Crystal & Symmetry & Method & Result \\
\hline
PaBa₂KO₅ & #71 & r2SCAN & Vzz at the K nucleus 2.26 ×10²¹ V/m²; asymmetry parameter of the electric field gradient at K 0.09; K quadrupolar coupling magnitude 3.29 MHz; highest ν_NQR(K) 1.65 MHz; Vzz at the Ba nucleus 11.0 ×10²¹ V/m²; asymmetry parameter of the electric field gradient at Ba 0.67 \\
Pd₅Ca & #191 & r2SCAN & Vzz at the Ca nucleus 2.57 ×10²¹ V/m²; asymmetry parameter of the electric field gradient at Ca 0.00; Ca quadrupolar coupling magnitude 2.53 MHz; highest ν_NQR(Ca) 0.543 MHz \\
TiNaSbO₅ & #15 & r2SCAN & Vzz at the Na nucleus 1.49 ×10²¹ V/m²; asymmetry parameter of the electric field gradient at Na 0.28; Na quadrupolar coupling magnitude 3.75 MHz; highest ν_NQR(Na) 1.90 MHz; Vzz at the Ti nucleus -3.23 ×10²¹ V/m²; asymmetry parameter of the electric field gradient at Ti 0.95 \\
AgF₃ (silver trifluoride) & #204 & r2SCAN & Vzz at the Ag nucleus -0.39 ×10²¹ V/m²; asymmetry parameter of the electric field gradient at Ag 0.00; Vzz at the F nucleus 26.0 ×10²¹ V/m²; asymmetry parameter of the electric field gradient at F 0.10 \\
LaCe2CuN4 & Cmcm & r2SCAN & Vzz at the Cu nucleus 3.28 ×10²¹ V/m²; asymmetry parameter of the electric field gradient at Cu 0.91; Cu quadrupolar coupling magnitude 17.4 MHz; highest ν_NQR(Cu) 9.83 MHz \\
Ti₃PtTe₆ & #148 & r2SCAN & Vzz at the Te nucleus 23.2 ×10²¹ V/m²; asymmetry parameter of the electric field gradient at Te 0.13 \\
SrZnOS (strontium zinc oxysulfide) & #36 & r2SCAN & Vzz at the S nucleus 5.30 ×10²¹ V/m²; asymmetry parameter of the electric field gradient at S 0.99; S quadrupolar coupling magnitude 8.90 MHz; highest ν_NQR(S) 5.13 MHz \\
SnAg₂Ca₂ & #15 & r2SCAN & Vzz at the Ca nucleus 0.67 ×10²¹ V/m²; asymmetry parameter of the electric field gradient at Ca 0.97; Ca quadrupolar coupling magnitude 0.666 MHz; highest ν_NQR(Ca) 0.128 MHz; Vzz at the Ag nucleus 16.2 ×10²¹ V/m²; asymmetry parameter of the electric field gradient at Ag 0.16 \\
ilmenite-type zinc metastannate & - & r2SCAN & Vzz at the O nucleus -6.15 ×10²¹ V/m²; asymmetry parameter of the electric field gradient at O 0.40; O quadrupolar coupling magnitude 3.81 MHz; highest ν_NQR(O) 1.11 MHz \\
NpSr₂Cs₃Se₆ & #12 & r²SCAN+rVV10 & Vzz at the Sr nucleus 2.37 ×10²¹ V/m²; asymmetry parameter of the electric field gradient at Sr 0.24; Sr quadrupolar coupling magnitude 17.5 MHz; highest ν_NQR(Sr) 2.90 MHz \\
Zn₄CuRu & #65 & r2SCAN & Vzz at the Ru nucleus 7.42 ×10²¹ V/m²; asymmetry parameter of the electric field gradient at Ru 0.36; Ru quadrupolar coupling magnitude 82.5 MHz; highest ν_NQR(Ru) 24.2 MHz; Vzz at the Cu nucleus -8.15 ×10²¹ V/m²; asymmetry parameter of the electric field gradient at Cu 0.08 \\
Sc₂KF₇ & #65 & r2SCAN & Vzz at the K nucleus -2.10 ×10²¹ V/m²; asymmetry parameter of the electric field gradient at K 0.50; K quadrupolar coupling magnitude 3.06 MHz; highest ν_NQR(K) 1.59 MHz; Vzz at the Sc nucleus 0.75 ×10²¹ V/m²; asymmetry parameter of the electric field gradient at Sc 0.28 \\
Sn₂PtY₆ & #189 & r2SCAN & Vzz at the Sn nucleus 7.96 ×10²¹ V/m²; asymmetry parameter of the electric field gradient at Sn 0.00 \\
ZrSr₇N₆ & #60 & r2SCAN & Vzz at the Zr nucleus 7.72 ×10²¹ V/m²; asymmetry parameter of the electric field gradient at Zr 0.16; Zr quadrupolar coupling magnitude 32.9 MHz; highest ν_NQR(Zr) 9.81 MHz \\
Ga₈InRu₃Y₃ & #221 & r2SCAN & Vzz at the Y nucleus 8.31 ×10²¹ V/m²; asymmetry parameter of the electric field gradient at Y 0.00; Vzz at the Ru nucleus 3.01 ×10²¹ V/m²; asymmetry parameter of the electric field gradient at Ru 0.00; Ru quadrupolar coupling magnitude 33.4 MHz; highest ν_NQR(Ru) 10.0 MHz \\
Ir₂SrSiAs & #107 & r2SCAN & Vzz at the As nucleus 3.45 ×10²¹ V/m²; asymmetry parameter of the electric field gradient at As 0.00; As quadrupolar coupling magnitude 26.0 MHz; highest ν_NQR(As) 13.0 MHz \\
Cu₂Sr & #141 & r2SCAN & Vzz at the Sr nucleus 1.76 ×10²¹ V/m²; asymmetry parameter of the electric field gradient at Sr 0.00; Sr quadrupolar coupling magnitude 13.0 MHz; highest ν_NQR(Sr) 2.16 MHz; Vzz at the Cu nucleus 4.35 ×10²¹ V/m²; asymmetry parameter of the electric field gradient at Cu 0.10 \\
Al₁₅Mg₂Sr₂ & #166 & r2SCAN & Vzz at the Sr nucleus 1.21 ×10²¹ V/m²; asymmetry parameter of the electric field gradient at Sr 0.00; Sr quadrupolar coupling magnitude 8.89 MHz; highest ν_NQR(Sr) 1.48 MHz; Vzz at the Mg nucleus 0.16 ×10²¹ V/m²; asymmetry parameter of the electric field gradient at Mg 0.00 \\
ZnMnGe2O6 & P21/c & r²SCAN+U & Vzz at the Zn nucleus -8.98 ×10²¹ V/m²; asymmetry parameter of the electric field gradient at Zn 0.28; Zn quadrupolar coupling magnitude 26.5 MHz; highest ν_NQR(Zn) 7.83 MHz; Vzz at the Mn nucleus 2.01 ×10²¹ V/m²; asymmetry parameter of the electric field gradient at Mn 0.80 \\
TaMo5 & Cmmm & r2SCAN & Vzz at the Ta nucleus -2.04 ×10²¹ V/m²; asymmetry parameter of the electric field gradient at Ta 0.14; Ta quadrupolar coupling magnitude 156 MHz; highest ν_NQR(Ta) 33.4 MHz \\
Sr₂FeNbO₆ (strontium iron niobate) & #14 & r²SCAN+U & Vzz at the Nb nucleus 0.72 ×10²¹ V/m²; asymmetry parameter of the electric field gradient at Nb 0.50; Nb quadrupolar coupling magnitude 5.60 MHz; highest ν_NQR(Nb) 0.915 MHz \\
Al₄NiGd & #63 & r2SCAN & Vzz at the Gd nucleus 10.1 ×10²¹ V/m²; asymmetry parameter of the electric field gradient at Gd 0.23; Gd quadrupolar coupling magnitude 310 MHz; highest ν_NQR(Gd) 156 MHz; Vzz at the Ni nucleus -1.75 ×10²¹ V/m²; asymmetry parameter of the electric field gradient at Ni 0.95 \\
TlRb₂TeSe & #11 & r²SCAN+rVV10 & Vzz at the Tl nucleus -29.2 ×10²¹ V/m²; asymmetry parameter of the electric field gradient at Tl 0.90; Vzz at the Te nucleus 43.8 ×10²¹ V/m²; asymmetry parameter of the electric field gradient at Te 0.49; Vzz at the Se nucleus 25.6 ×10²¹ V/m²; asymmetry parameter of the electric field gradient at Se 0.00 \\
Rb4AgAuAs2 & C2/m & r²SCAN+rVV10 & Vzz at the Rb nucleus -2.95 ×10²¹ V/m²; asymmetry parameter of the electric field gradient at Rb 0.31; Rb quadrupolar coupling magnitude 9.52 MHz; highest ν_NQR(Rb) 4.84 MHz; Vzz at the Ag nucleus -21.9 ×10²¹ V/m²; asymmetry parameter of the electric field gradient at Ag 0.16 \\